## Ga2RuO5 in P2/m
r2SCAN meta-GGA results
volume: 11.1 Å³/atom

## wolframite-type MnMoO4 in P2/c
HSE06 hybrid DFT results
computed band gap: 2.25 eV

## monoclinic Ge₃S₅ in C2/c
r2SCAN+rVV10 results
computed band gap: 1.76 eV

## tetragonal CeThO₄ in I4₁/amd
r2SCAN meta-GGA results
net moment: 0.00 μB/atom

## GdBiO3 in P63/mmc
r2SCAN meta-GGA results
remark: the magnetic order is undecided
net moment: 1.40 μB/atom

## CoPdZrO6 in Pca21
r2SCAN+U results
remark: the magnetic order is undecided
largest atomic moment: 0.41 μB

## MnFe2O4 in Pm
r2SCAN+U results
net moment: 0.71 μB/atom
experiment: MnFe2O4 (spinel, Fd-3m): saturation moment per atom 0.657 μB

## Co2Sc2Se5 in C2/m
r2SCAN+rVV10 results
density: 5.35 g/cm³
energy above competing phases: 141 meV/atom
cohesive energy: 4.64 eV/atom

## tetragonal LuCoC in P4₂/mmc, double counting: fixed, bands: pbesol, kelvin: 600
PBEsol+DMFT at 600 K with a fixed double counting results
magnetic ions' share of the states at the poorer edge of the gap by DMFT, taken as 0 if there is no gap or a wide band sets it: 0.00 %

## orthorhombic LiCN in Cmcm
r2SCAN meta-GGA results
density: 2.26 g/cm³
energy above competing phases: 432 meV/atom
cohesive energy: 4.87 eV/atom
states at Fermi level: 0.15 per eV per atom
experiment: LiCN (orthorhombic, Pnma): density 1.0755 g/cm³

## orthorhombic Cs₂MgGe₄ in Pccn
HSE06 hybrid DFT results
computed least direct gap: 1.96 eV
computed band gap with spin-orbit coupling: 1.53 eV

## ScGaO in P21/c
r2SCAN meta-GGA results
volume: 14.3 Å³/atom